Computed values

DFT-r2SCAN gives Ni17Y2 (R-3m) a magnetization M of 0.5 Bohr magnetons per atom. In the lab, Ni17Y2 (P63/mmc) shows a saturation moment per atom of 0.242 μB (magnetic measurement).
r²SCAN+U predicts that Co2CsO18P6 (C2/m) has a magnetization M of 0.0 Bohr magnetons per atom.